DFT results

At the r²SCAN level, YScVFe3 in P6_3mc shows a shear modulus of 47 GPa and an E of 120 GPa.
According to r²SCAN, Cu2GaGe in P-3m1 has a ΔEf of -0.03 eV per atom.